Calculated properties

NOTi6 (R-3, rhombohedral), neutral V_{Ti} center, 32-atom simulation cell, with respect to the elemental phases by DFT (PBEsol) => formation energy 3.37 eV
tetragonal IrV, Al_{V} center, on 1 of 16 sublattice sites by DFT (r2SCAN) => substitution energy -0.60 eV
AuGaS2 (Cc, monoclinic), (010) facet, 8.4 Å thick film by EV93 => electron affinity 3.38 eV
Ta4VSi (Amm2) by DFT (r2SCAN) => volume 16.5 Å³/atom
FeCoPt2 (I4/mmm), (100) surface, 9.4 Å film by DFT (LDA) => magnetic moment 1.37 μB/atom
MoSe2Te2Ti (C2/m, monoclinic) by r2SCAN+D3(BJ) => density 6.492 g/cm³, mean distance to the nearest neighbour 2.597 Å, lattice constant a 27.41 Å, lattice constant b 3.484 Å, lattice constant c 6.122 Å, β of the conventional cell 102.9 °
C3Hf6N4Zr (C2/m, monoclinic), neutral V_{N} center (next to 3 Hf and 3 Zr), 42-atom simulation cell, with respect to the elemental phases by DFT (r2SCAN) (remark: doubtful) => formation energy 3.57 eV
B2MnO6Sn (R-3, rhombohedral), Ga_{B} center, on 1 of 8 sublattice sites by DFT (r2SCAN) => lattice constant a 4.823 Å, lattice constant c 15.24 Å, mean distance from the doped site to its 3 nearest neighbours 1.797 Å, change in volume per atom 1.495 %
BIn3P4 (Pmm2, orthorhombic) by DFT (PBEsol) => hole mass (harmonic mean over directions) 0.142 m_e, shear modulus (Hill average) 39.28 GPa, Young's modulus (Hill average) 100.8 GPa, highest zone-centre vibration of the computed cell 648.6 cm⁻¹, Poisson's ratio (Hill average) 0.283, longitudinal speed of sound in a polycrystal 5.266 km/s
Pd4RhY5 (P4/mmm, tetragonal) by PET-OMat-S (machine-learned potential) => formation energy -0.88 eV/atom
Y4Au3Zn (P4/mmm) by DFT (r2SCAN) => lattice constant a 3.582 Å, lattice constant c 14.29 Å
CaCu2Mg2 (C2/m, monoclinic), neutral Mg_{Cu} center, 45-atom simulation cell, with respect to the elemental phases by hybrid DFT (HSE06) (remark: doubtful: it includes the strain energy of another functional's geometry) => formation energy 0.82 eV
CdMgO3Zn (P-4m2, tetragonal), N_{O} center (next to 2 Cd and 2 Zn), on 1 of 24 sublattice sites by DFT (r2SCAN) => lattice constant a 3.321 Å, lattice constant c 14.33 Å, mean distance from the doped site to its 4 nearest neighbours 2.086 Å, change in volume per atom 0.123 %
Ni8Zn3Zr (P3m1, trigonal) by r2SCAN+SOC => density of states within about 0.4 eV of the Fermi level 0.955 states/eV per atom
L12 Fe3Pt (Pm-3m), Cd substituting for Pt, 1 in 8 by hybrid DFT (HSE06) (remark: doubtful: the cells may be in different spin or electronic states, so their differences needn't come from the stated change) => density of states within about 0.4 eV of the Fermi level 0.277 states/eV per atom, spin polarisation near the Fermi level -24.48 %, net spin moment of the cell 77.38 μB, largest spin moment on one atom 3.289 μB
ordered Ge0.3Si0.7 (I-4m2, tetragonal), neutral V_{Si} center (site 4 of 4), 50 atoms per supercell by DFT (r2SCAN) => theoretical gap between filled and empty levels 0.000 eV
Ag3K3Sb2 (R-3m, rhombohedral) by vdW-DF3-opt2 => formation energy -0.35 eV/atom
Hf3N (P6322) by DFT (r2SCAN) => lattice constant a 5.563 Å, lattice constant c 5.186 Å, density 13.13 g/cm³, mean distance to the nearest neighbour 2.234 Å, shortest distance between two atoms 2.234 Å
BiCo2MgO6 (R3, rhombohedral), neutral V_{Bi} center, 40 atoms per supercell by hybrid DFT (HSE06) => density of states within about 0.4 eV of the Fermi level 0.099 states/eV per atom, spin polarisation near the Fermi level -83.62 %, net spin moment of the cell 1.002 μB, largest spin moment on one atom 0.261 μB
NbPt5V4 (P4/mmm, tetragonal), (110) facet, 7.6 Å thick film by DFT (PBEsol) => density of states within about 0.2 eV of the Fermi level 1.273 states/eV per atom
O4VW (P-421m, tetragonal), (001) facet, 11.1 Å thick film by DFT (r2SCAN) => magnetic moment 0.33 μB/atom
SSb4Sc5 (I4/mmm, tetragonal) by r2SCAN+D3(BJ)-ATM => volume 23.6 Å³/atom
ordered Cs0.5Rb0.5HCl2 (I422, tetragonal) by DFT (PBEsol) (remark: without LO-TO splitting) => highest zone-center phonon 1017 cm-1
Hf3Ni2Ta (Fmm2, orthorhombic), (110) facet, 6.6 Å thick film by BEEF-vdW (remark: doubtful: it includes the strain energy of another functional's geometry) => surface energy 2.23 J/m2